First-principles data

Mg₁₀Ni₃O₁₆ (space group Pmmn) by HSE06 (on a learned potential's structures, which DFT didn't relax again where its forces were small, with any size correction from that potential's own relaxations, and in HSE06's lattice) (remark: here with no correction for the supercell's size) -> migration barrier for interstitial Cu along the easiest path, by HSE06 0.76 eV